| Crystal | Space group | Functional | Average volume per atom [Å³/atom] |
|---|---|---|---|
| Cr5W | C2/m | DFT (PBEsol) | 12 |
| Ba2CaTaSe6 | C2/m | r2SCAN+D3(BJ)-ATM | 29 |